DFT results

* NaLiTlPO4 [I-4]: DFT-HSE06 density ρ 5.092 g cm⁻³, avg. NN distance rNN 1.869 angstrom, lattice parameter along the a axis 5.397 angstrom, c lattice constant 7.372 angstrom, mean bond length between the Li site and its 4 nearest neighbours 2.020 angstrom